Calculated properties

| compound | symmetry | case | functional | remark | result | lab value |
|---|---|---|---|---|---|---|
| Sr2SiTe2S2 | P21/m, monoclinic | - | r2SCAN+rVV10 | - | energy of formation -1.53 eV/atom | - |
| Sr3InP3 | Pnma, orthorhombic | - | an optimally tuned hybrid (PBE-based) | - | tuned share of exact exchange at short range 25.0 %; spread of the Wannier function that it's tuned on 3.28 Å² | - |
| HfV2O6 | Pbcn, orthorhombic | - | HSEsol | - | volume 9.9 Å³/atom | - |
| Cs2Pb2Te3 | I213 | (413) surface | r2SCAN+rVV10 | may be polar | surface energy 0.24 J/m2 | - |
| Ag2GeTe2S | Cmc21, orthorhombic | - | r2SCAN+rVV10 | - | density 5.82 g/cm³; energy above competing phases 59 meV/atom; cohesive energy 3.17 eV/atom | - |
| monocalcium aluminate | P21/m, monoclinic | - | HSE06 | - | energy of formation -3.16 eV/atom | CaAl2O4 (P21/c): formation enthalpy = -2326.3 kJ/mol (298.15 K) |
| Mo5Ge3C | P63/mcm, hexagonal | - | r2SCAN | - | bulk modulus 226 GPa | - |
| L12 Ni3Ge | - | - | PBEsol | - | density 9.43 g/cm³; states at Fermi level 0.51 per eV per atom | - |